Computed values

formula & symmetry & case & functional & remark & result & measured \\
\hline
α-copper(II) orthovanadate & P-1 & - & HSE06, on the structure from r2SCAN+U & - & high-frequency dielectric constant 4.37 & - \\
shandite-type Co$_{3}$Sn$_{2}$S$_{2}$ & - & - & r²SCAN & - & mass density 7.36 g/cc; ΔE vs. competing phases 20 meV atom⁻¹; cohesive energy per atom 4.09 eV/atom; density of states at the Fermi level 0.25 per eV per atom & density = 7.25 g/cm³ (rhombohedral, 298 K, calculated from X-ray cell) \\
La$_{2}$ZnO$_{4}$ & Pnma & - & r²SCAN & - & mean atomic volume 17 Å^3/atom & - \\
V$_{3}$N$_{2}$ & C2/m & (131) surface & r²SCAN & - & E$_{surf}$ 1.6 J/m² & - \\
Cd$_{3}$Se$_{2}$S & Cc & - & r²SCAN & - & net spin moment 0.0 μB/atom & - \\
wurtzite GaN & P63mc & - & r²SCAN & - & calculated smallest direct gap 2.35 eV & band gap = 3.39 eV (2H, direct) \\
Ca$_{3}$Ni$_{6}$RuB$_{2}$ & Cm & spin-orbit: if heavy & r²SCAN & - & ρ$_{el}$-ph (T = 300 K, lowest-resistivity direction) 46.72 μΩ·cm; resistivity anisotropy ρ$_{max}$/ρ$_{min}$ 1.52; r2SCAN Ziman electron-phonon resistivity at 77 K, SOC-corrected where applicable 7.98 μΩ·cm; phonon-limited TCR at 300 K (r2SCAN, including any SOC correction) 0.383 % per K; Drude momentum relaxation time of electrons at 300 K in r2SCAN, with any spin-orbit coupling correction included 11.7 fs; ω$_{p}$ (r2SCAN + SOC correction, if any) 2.67 eV & - \\
NbGaSi & Cmcm & - & r²SCAN & - & net spin moment 0.0 μB/atom & - \\
Gd$_{3}$As$_{2}$Te & P-3m1 & - & r²SCAN & - & E$_{f}$ -1.7 eV/atom & - \\
BaMg$_{3}$Ag$_{2}$ & Cmcm & - & r²SCAN & - & mean atomic volume 26 Å^3/atom & - \\
AgZnGaS$_{3}$ & Cm & - & an optimally tuned hybrid (PBE-based) & - & tuned short-range exact-exchange admixture 28.5 %; spread of the Wannier function used for tuning 2.12 Å² & - \\
Mg2Nb2O7 & C2/m & - & r²SCAN & without LO-TO splitting & highest phonon wavenumber at q = 0 (without LO–TO splitting) 923 1/cm & - \\
Ag$_{2}$ZnIn$_{2}$S$_{5}$ & Cm & - & perturbation theory (r2SCAN) & - & optical dielectric constant (AMSET input) 6.5 & - \\
Nb$_{3}$W & Fm-3m & - & Ziman's formula (on r2SCAN's electron-phonon coupling, with PBEsol's spin-orbit correction) & - & phonon-limited TCR at 300 K (r2SCAN, including any SOC correction) 0.364 % per K & - \\
ordered CdTe$_{0.25}$S$_{0.75}$ & I-42m & (102) surface & r2SCAN+rVV10 & - & E$_{surf}$ 0.5 J/m² & - \\
SmInS$_{3}$ & Pmc2$_{1}$ & - & r²SCAN & 4f moments left out & net spin moment 0.0 μB/atom & - \\
Sc$_{4}$NiRh & I422 & (112) surface & r²SCAN & - & E$_{surf}$ 1.5 J/m² & - \\
Li5MoBr8 & Cmmm & - & r2SCAN+U & - & calculated smallest direct gap 3.62 eV; calculated E$_{gap}$ with SO coupling 3.58 eV & - \\
Al$_{2}$SiTe & I-42d & temperature: 300 & GGA-PBEsol & - & lattice thermal conductivity along the most conductive direction at 300 K from the Boltzmann transport equation with PBEsol 14.26 W/(m·K); average lattice thermal conductivity of the isotopically pure crystal at 300 K (BTE, PBEsol) 14.00 W/(m·K); proportion of heat-carrying phonon scattering caused by 4-phonon interactions at 300 K (Peierls-Boltzmann equation, DFT-PBEsol) 11.4 %; MFP above which phonons contribute half of κ$_{L}$ at 300 K from the Boltzmann transport equation with PBEsol 212.1 nm; κ$_{L}$ along a at 300 K (PBEsol, phonon BTE) 14.26 W/(m·K); κ$_{L}$ along b at 300 K (BTE, PBEsol) 14.26 W/(m·K) & - \\
ordered Hf$_{0.5}$Zr$_{2.5}$N$_{2}$ & C2/m & - & r2SCAN, from the optical spectrum & - & ω$_{p}$,intra 3.40 eV & - \\
TlPt$_{2}$Se$_{3}$ & P-3m1 & - & Boltzmann equation in r2SCAN & - & relative coherence contribution to the lattice thermal conductivity at 300 K (r2SCAN) 4.44 %; r2SCAN Boltzmann-transport lattice thermal conductivity anisotropy (highest/lowest direction) at 300 K 9.54; lattice thermal conductivity along the least conductive direction at 300 K (BTE, r2SCAN) 0.41 W/(m·K); mode-averaged phonon linewidth normalized by frequency at 300 K with the r2SCAN meta-GGA 1.3 %; direction-averaged lattice contribution to the thermal conductivity at 300 K from Boltzmann transport theory at the r2SCAN level 2.76 W/(m·K) & - \\
D022 TaNi$_{3}$ & I4/mmm & - & r²SCAN & - & mass density 12.37 g/cc; ΔE vs. competing phases -73 meV atom⁻¹; cohesive energy per atom 5.79 eV/atom; density of states at the Fermi level 0.36 per eV per atom & - \\
Bi2Fe4O9 & Pbam & - & PBEsol+DMFT at 600 K with no U on the anions, paramagnetic, at long wavelengths & - & zero-frequency electronic refractive index n(0) within DMFT 2.191 & - \\
MgGa$_{2}$SiAs$_{4}$ & I-42m & (102) surface & r²SCAN & - & E$_{surf}$ 0.7 J/m² & - \\
Hf5Bi4 & P63/mcm & - & r²SCAN & - & E$_{f}$ -0.1 eV/atom & - \\
Th$_{3}$Bi$_{2}$As & C2/m & - & r2SCAN+rVV10 & - & mass density 10.49 g/cc; ΔE vs. competing phases 15 meV atom⁻¹; cohesive energy per atom 5.57 eV/atom; density of states at the Fermi level 0.45 per eV per atom & - \\
SnGe7Te8 & R3m & - & r2SCAN+rVV10 & - & E$_{f}$ -0.1 eV/atom & - \\
HfIrZn & Pnma & (210) surface & r²SCAN & - & E$_{surf}$ 1.6 J/m² & - \\
Pd$_{4}$Ge & P-42$_{1}$c & - & r²SCAN & - & mean atomic volume 15 Å^3/atom & - \\
InGeSe & R-3m & wavelength: 850 & HSE06 with independent particles & - & ε$_{∞}$ (HSE06-IPA) 8.89 & - \\
AgCuGa$_{2}$O$_{4}$ & P-6m2 & - & r²SCAN & - & net spin moment 0.0 μB/atom & - \\
La$_{2}$GdSi$_{2}$ & P4/mbm & (100) surface & r²SCAN & - & E$_{surf}$ 1.1 J/m² & - \\